Computed values

| formula | space group | functional | cell volume per atom [Å³ per atom] |
|---|---|---|---|
| AlCuRh$_{2}$ | #225 | PET-OMat-S (machine-learned potential) | 13.3 |
| In$_{4}$Sr | #139 | r²SCAN+rVV10 | 28.6 |
| Ga$_{2}$In$_{2}$N$_{3}$Sb | #160 | hybrid DFT (HSE06) | 17.2 |
| ordered In$_{0.2}$Ga$_{0.2}$Al$_{0.6}$Sb | #160 | PET-MAD-S 1.6 (machine-learned potential) | 30.5 |